{"compound": "aqueous cleavage of the In-O bond of In(OH)2(H2O)-OGa(OH)2(H2O) (a cluster model of an oxide of In, Ga, Zn or Sn, such as IGZO or ITO) by F⁻", "system": "3 further explicit waters, etchant at 1 mol/L, a path on which the metal first binds the new group", "method": "ωB97M-V/SMD//B3LYP-D4", "remark": "this method missed its lab check; includes the metal's uptake of water; the metal may hold too few waters; forms with a further bridge, which can be much lower, were left out", "ΔG(separated reactants → reactant complex) at 25 °C [kJ mol⁻¹]": -24.1, "G(TS1) − G(separated reactants) for In–F formation at 25 °C [kJ mol⁻¹]": 1.0, "ΔG of the intermediate vs. separated reactants (bond intact, new ligand other than H2O on the metal, 25 °C) [kJ mol⁻¹]": -39.5, "ΔG(isolated reactants → transition state 2) for cleavage of the In–O bond at 25 °C [kJ mol⁻¹]": -9.6, "ΔG of the product complex vs. separated reactants (25 °C) [kJ mol⁻¹]": -15.2}
{"compound": "the aqueous cleavage of the Si-N bond of Si(NH2)3-N(CH3)SiH3 (a cluster model of SiCN) by water (helped by H3PO4)", "system": "3 further explicit waters, etchant at 1 mol/L, associative path", "method": "r2SCAN-D4/SMD//B3LYP-D4", "remark": "this method missed its lab check", "ΔG(separated reactants → reactant complex) at 25 °C [kJ mol⁻¹]": -30.7, "Gibbs free energy of the first intermediate (adduct) relative to the separated reactants at 25 °C [kJ mol⁻¹]": -37.9, "Gibbs free energy of TS2 (2 H transfers) relative to the separated reactants at 25 °C [kJ mol⁻¹]": -34.3, "free energy of intermediate 2 (an adduct) with respect to the isolated reactants at 25 °C [kJ mol⁻¹]": -75.6, "relative free energy of TS3 (2 H transfers, 25 °C, isolated reactants = 0) [kJ mol⁻¹]": -47.2, "Gibbs energy of the third reaction intermediate (adduct) minus the summed Gibbs energies of the individual reactants at 25 °C [kJ mol⁻¹]": -47.0}
{"compound": "aqueous cleavage of the Si-N bond of SiH(NH2)2-NHSiH3 (a cluster model of hydrogen-rich nitride or polysilazane) by F⁻", "system": "3 further explicit waters, etchant at 1 mol/L, associative path", "method": "PBE0-D3(BJ)/SMD//B3LYP-D4", "remark": "this method missed its lab check", "ΔG(separated reactants → reactant complex) at 25 °C [kJ mol⁻¹]": 21.5, "G(TS1) − G(separated reactants) for Si–F formation at 25 °C [kJ mol⁻¹]": 53.9, "Gibbs free energy of the first intermediate (adduct) relative to the separated reactants at 25 °C [kJ mol⁻¹]": 33.5, "relative Gibbs energy of TS2 (hydrogen transfer, 25 °C, separated reactants as zero) [kJ mol⁻¹]": 59.5, "free energy of intermediate 2 (an adduct) with respect to the isolated reactants at 25 °C [kJ mol⁻¹]": 62.7, "relative Gibbs energy of TS3 (Si-N scission, 25 °C, separated reactants = 0) [kJ mol⁻¹]": 71.8}
{"compound": "aqueous oxidation of the Si-Si bond of SiH3-SiH3 (a cluster model of silicon) by HO2⁻", "system": "3 further explicit waters, etchant at 1 mol/L, multistep oxidation", "method": "DLPNO-CCSD(T)/CBS//B3LYP-D4 plus ωB97M-V/SMD solvation", "remark": "this method missed its lab check", "ΔG(separated reactants → reactant complex) at 25 °C [kJ mol⁻¹]": 31.1, "G(TS1) − G(separated reactants) for Si–O formation at 25 °C [kJ mol⁻¹]": 36.1, "intermediate Gibbs free energy w.r.t. reactants at infinite separation (unbroken bond, 25 °C) [kJ mol⁻¹]": 24.0, "Gibbs free energy change from the free reactants to the second transition state (Si–O bond forms as the Si–Si and O–O bonds break) at 25 °C [kJ mol⁻¹]": 43.7, "ΔG of the product complex vs. separated reactants (25 °C) [kJ mol⁻¹]": -514.4}
{"compound": "cleavage of the Si–N bond by aqueous F⁻ in the Si(NH2)3-NHCH3 cluster model of SiCN", "system": "3 further explicit waters, etchant at 1 mol/L, associative path", "method": "DLPNO-CCSD(T)/CBS//B3LYP-D4 plus ωB97M-V/SMD solvation", "remark": "this method missed its lab check", "ΔG(separated reactants → reactant complex) at 25 °C [kJ mol⁻¹]": 29.4, "G(TS1) − G(separated reactants) for Si–F formation at 25 °C [kJ mol⁻¹]": 80.0, "Gibbs free energy of the first intermediate (adduct) relative to the separated reactants at 25 °C [kJ mol⁻¹]": 56.0, "free energy of intermediate 2 (an adduct) with respect to the isolated reactants at 25 °C [kJ mol⁻¹]": 34.7, "relative Gibbs energy of TS3 (Si-N scission, 25 °C, separated reactants = 0) [kJ mol⁻¹]": 59.7, "ΔG of the product complex vs. separated reactants (25 °C) [kJ mol⁻¹]": 4.2}
{"compound": "aqueous cleavage of the In-O bond of In(OH)2(H2O)-OZn(OH)(H2O)2 (a cluster model of an oxide of In, Ga, Zn or Sn, such as IGZO or ITO) by H2O2 (keeping its O-O bond)", "system": "3 further explicit waters, etchant at 1 mol/L, a path on which the metal first binds the new group", "method": "ωB97M-V/C-PCM//B3LYP-D4", "remark": "this method missed its lab check; includes the metal's uptake of water; the metal may hold too few waters; forms with a further bridge, which can be much lower, were left out", "ΔG(separated reactants → reactant complex) at 25 °C [kJ mol⁻¹]": -4.6, "G(TS1) − G(separated reactants) for In–O formation at 25 °C [kJ mol⁻¹]": -1.8, "Gibbs free energy of the first intermediate (bond intact, new non-water ligand on the metal) relative to the separated reactants at 25 °C [kJ mol⁻¹]": -14.4, "relative Gibbs energy of TS2 (hydrogen transfer, 25 °C, separated reactants as zero) [kJ mol⁻¹]": -12.2, "relative free energy of the bond-intact second intermediate bearing a new non-aqua ligand on the metal (25 °C, sum of isolated reactants set to zero) [kJ mol⁻¹]": -10.8, "free energy of the H-transfer transition state TS3 relative to the isolated reactants at 25 °C [kJ mol⁻¹]": 23.5}
{"compound": "the aqueous cleavage of the Si-N bond of Si(NHSiH3)2F-NHSiH3 (a cluster model of silicon nitride) by water (helped by H2PO4⁻)", "system": "3 further explicit waters, etchant at 1 mol/L, associative path", "method": "PBE0-D3(BJ)/SMD//B3LYP-D4", "remark": "this method missed its lab check", "ΔG(separated reactants → reactant complex) at 25 °C [kJ mol⁻¹]": 24.1, "G(TS1) − G(separated reactants) for Si–O formation at 25 °C [kJ mol⁻¹]": 43.4, "Gibbs free energy of the first intermediate (adduct) relative to the separated reactants at 25 °C [kJ mol⁻¹]": 33.5, "relative Gibbs energy of TS2 (hydrogen transfer, 25 °C, separated reactants as zero) [kJ mol⁻¹]": 38.9, "free energy of intermediate 2 (an adduct) with respect to the isolated reactants at 25 °C [kJ mol⁻¹]": 38.0, "free energy of the H-transfer transition state TS3 relative to the isolated reactants at 25 °C [kJ mol⁻¹]": 39.4}
{"compound": "F⁻-induced Si–Si bond scission in the silicon model cluster Si(SiH3)2F–SiH3 in water", "system": "3 further explicit waters, etchant at 1 mol/L, associative path", "method": "PBE0-D3(BJ)/SMD//B3LYP-D4", "remark": "this method missed its lab check", "ΔG(separated reactants → reactant complex) at 25 °C [kJ mol⁻¹]": 32.9, "Gibbs free energy of the first intermediate (adduct) relative to the separated reactants at 25 °C [kJ mol⁻¹]": 16.2, "ΔG of the second intermediate vs. separated reactants (bond broken, new group bound to the center, 25 °C) [kJ mol⁻¹]": 76.1, "G(TS3) − ΣG(isolated reactants) for Si–O bond making with H transfer at 25 °C [kJ mol⁻¹]": 83.8, "ΔG of the product complex vs. separated reactants (25 °C) [kJ mol⁻¹]": -56.7}
{"compound": "aqueous cleavage of the Si-O bond of Si(CH(CH3)2)(OH)2-OSiH3 (a cluster model of a low-k film or a silane's monolayer) by acid hydrolysis with H3O⁺", "system": "3 further explicit waters, etchant at 1 mol/L, associative path", "method": "LC-ωPBE-D3(BJ)/SMD//B3LYP-D4", "remark": "this method missed its lab check; probably too high, as the hydronium must stay beside the bond", "ΔG(separated reactants → reactant complex) at 25 °C [kJ mol⁻¹]": 34.5, "ΔG of the adduct intermediate with respect to the separate reactants at 25 °C [kJ mol⁻¹]": 97.0, "ΔG of the product complex vs. separated reactants (25 °C) [kJ mol⁻¹]": 50.2}
{"compound": "Si–Br bond scission in SiH3-Br by F⁻(aq)", "system": "3 further explicit waters, etchant at 1 mol/L, associative path", "method": "r2SCAN-D4/SMD//B3LYP-D4", "remark": "this method missed its lab check", "ΔG(separated reactants → reactant complex) at 25 °C [kJ mol⁻¹]": 29.5, "ΔG of the adduct intermediate with respect to the separate reactants at 25 °C [kJ mol⁻¹]": -33.6, "ΔG of the product complex vs. separated reactants (25 °C) [kJ mol⁻¹]": -52.0}
{"compound": "Si–Cl bond cleavage in Si(OH)3-Cl by H2O in aqueous solution", "system": "3 further explicit waters, in pure water, associative path", "method": "PBE0-D3(BJ)/SMD//B3LYP-D4", "remark": "this method missed its lab check", "ΔG(separated reactants → reactant complex) at 25 °C [kJ mol⁻¹]": 1.2, "G(TS1) − G(separated reactants) for Si–O formation at 25 °C [kJ mol⁻¹]": 43.1, "ΔG of the adduct intermediate with respect to the separate reactants at 25 °C [kJ mol⁻¹]": 20.1, "ΔG(isolated reactants → transition state 2) for cleavage of the Si–Cl bond at 25 °C [kJ mol⁻¹]": 21.3, "ΔG of the product complex vs. separated reactants (25 °C) [kJ mol⁻¹]": -27.5}
{"compound": "aqueous cleavage of the Si-O bond of Si(CH3)3-OSi(OH)3 (a cluster model of a silylated oxide or low-k film) by F⁻ with NH4⁺", "system": "3 further explicit waters, etchant at 1 mol/L, its parts already together, associative path", "method": "ωB97M-V/SMD//B3LYP-D4", "remark": "this method missed its lab check", "ΔG(separated reactants → reactant complex) at 25 °C [kJ mol⁻¹]": 15.0, "G(TS1) − G(separated reactants) for Si–F formation at 25 °C [kJ mol⁻¹]": 75.9, "ΔG of the adduct intermediate with respect to the separate reactants at 25 °C [kJ mol⁻¹]": 72.9, "ΔG(isolated reactants → transition state 2) for cleavage of the Si–O bond at 25 °C [kJ mol⁻¹]": 85.8, "ΔG of the product complex vs. separated reactants (25 °C) [kJ mol⁻¹]": 39.9}